Computed values

According to r2SCAN+SOC, a substitutional vanadium impurity at the Re site in cubic ReO3 (1-in-8 replacement) (remark: doubtful: the k-mesh, or the interpolation on it, may be too coarse) has an average DOS within approximately ±0.4 eV of the Fermi level of 0.204 states/eV per atom.
According to BLYP, MgAg (space group R-3m, no. 166) (remark: doubtful: it includes the strain energy of another functional's geometry) has an E_f of -0.09 eV per atom. In experiments on MgAg (Pm-3m), the formation enthalpy is -9.2 kcal/mol (298 K).
At the HSE06@PBE level, a (11-20)-oriented surface of ordered Cd0.5Zn0.5S (space group R3m, no. 160) (film thickness 11.8 Å) shows an IP of 6.70 eV.
At the GGA-PBE level, a substitutional In impurity at the Ge site in a sheet of GeGaSbTe4 (1-in-4 replacement) shows an average DOS within approximately ±0.4 eV of the Fermi level of 0.373 states/eV per atom.
At the GGA-PBEsol level, the neutral Al vacancy (next to 8 Al and 4 Ga) in ordered Ga0.5Al0.5 (space group Pm, no. 6) (32-atom host supercell) shows an average DOS within approximately ±0.4 eV of the Fermi level of 0.364 states/eV per atom.
At the DFT-LDA level, PtTe2 (space group P-3m1) shows an average DOS within approximately ±0.4 eV of the Fermi level of 0.385 states/eV per atom.
According to PBE0@PBE, a (11-20)-oriented surface of NaYS2 (space group R-3m, no. 166) (film thickness 4.0 Å) has an EA of 1.85 eV.
According to MACE-MPA-0 (machine-learned potential), InGaSb2 (space group Pmn21) has a Θ_D (elastic) of 205.9 K.
At the GGA-PBEsol level, S substituting for Cl in fluorite-type SrCl2 (space group Fm-3m) (1 in 16) shows a net magnetic moment of the simulation cell (spin only) of 1 μB and a maximum site-projected spin moment of 0.381 μB.
According to PET-OMat-S (machine-learned potential), AuAlC2N4 (space group C2/m, no. 12) has an E_f of -0.17 eV per atom.
At the r²SCAN level, a (110)-oriented surface of RbNaTiF6 (space group F-43m, no. 216) (film thickness 12.0 Å) shows an IP of 8.81 eV.
At the GGA-PBEsol level, a (001) slab of Fe (ca. 8 Å thick, outermost iron exchanged for cobalt) (remark: doubtful: the cells may be in different spin or electronic states, so their differences needn't come from the stated change) shows an average DOS within approximately ±0.2 eV of the Fermi level of 1.337 states/eV per atom.
At the PBE+D3(BJ) level, MoSSe (space group P6_3mc, no. 186) shows a m_e* of 0.54 m0.
According to GGA-PBEsol, a sheet of Sn3Ge3H2 (with Cl for the outermost H) has a mean NN distance of 2.411 Å, a thickness d from the bottommost to the topmost atom of 13.84 Å and a substituent–host NN distance in the slab of 2.188 Å.
According to GGA-PBE, a (110) slab of AuIn (ca. 8 Å thick, outermost gold exchanged for copper) (remark: doubtful) has an average DOS within approximately ±0.2 eV of the Fermi level of 0.385 states/eV per atom.
According to HSE06@PBE, a (001) film of PbS (about 12 Å thick, with Sn for the outermost Pb) has an IP of 4.80 eV.
According to r²SCAN, a (001)-oriented surface of rocksalt ScC (film thickness 9.3 Å) has an average DOS within approximately ±0.2 eV of the Fermi level of 0.772 states/eV per atom.
According to r2SCAN+D4, an ultrathin sheet of brucite MgH2O2 (2-layer-thick film) has a theoretical bandgap energy of 4.13 eV.
At the GGA-PBEsol level, Al substituting for Zn (site 3 of 4) in MgZn7O8 (space group Amm2) (1 in 14) shows a theoretical maximum gap around the Fermi energy of 0.887 eV and a theoretical highest occupied to lowest unoccupied eigenvalue gap of 0.000 eV.
According to WC, the (110) surface of half-Heusler TiPtGe (space group F-43m) (10.4 Å film) (remark: doubtful: it includes the strain energy of another functional's geometry) has an E_surf of 2.15 J/m².
According to GGA-PBEsol, a (010)-oriented surface of FeNiB (space group Ima2, no. 46) (film thickness 10.0 Å) has an E_surf of 3.21 J/m².
According to r²SCAN, a (10-10)-oriented surface of HfNb2Zr3C3N3 (space group P31m, no. 157) (film thickness 9.5 Å) (remark: doubtful: it includes the strain energy of another functional's geometry) has an E_surf of 2.97 J/m².
According to GGA-PBEsol, InBP2 (space group R3m, no. 160) has an E_f of 0.14 eV per atom.
According to TPSS, an ultrathin sheet of ordered SnS1.5Se0.5 (space group C2/m, no. 12) (1 monolayer) has an EA of 5.21 eV.